YSi/ZnO (0001) metal-semiconductor junction by DFT (r2SCAN) => specific interface energy γ_i -4.61 J m⁻²
ScRu/GaAs (001) metal-semiconductor junction by DFT (r2SCAN) => specific interface energy γ_i -0.32 J m⁻²
ScNi2Ga/diamond (111) metal-semiconductor junction by DFT (r2SCAN) => specific interface energy γ_i 2.71 J m⁻²
Zr2Ag/GaN (10-10) metal-semiconductor junction by DFT (r2SCAN) => specific interface energy γ_i -0.72 J m⁻²
YIr on Ge(110) by DFT (r2SCAN) => specific interface energy γ_i -0.75 J m⁻²
ZrNi2Ga/β-Ga2O3 (001) metal-semiconductor junction by DFT (r2SCAN) => specific interface energy γ_i 0.20 J m⁻²
MoSi2 on BAs(001) by DFT (r2SCAN) => specific interface energy γ_i 1.42 J m⁻²
TiCr2/Ge (111) metal-semiconductor junction by DFT (r2SCAN) => specific interface energy γ_i 0.17 J m⁻²
Pt3Sn/InGaP2 (001) metal-semiconductor junction by DFT (r2SCAN) => specific interface energy γ_i 0.09 J m⁻²
Hf2Si/AlN (000-1) metal-semiconductor junction by DFT (r2SCAN) => specific interface energy γ_i 2.06 J m⁻²
YAs/4H-SiC (000-1) metal-semiconductor junction by DFT (r2SCAN) => specific interface energy γ_i 2.30 J m⁻²
ZrSi/SiGe (001) metal-semiconductor junction by DFT (r2SCAN) => specific interface energy γ_i 1.66 J m⁻²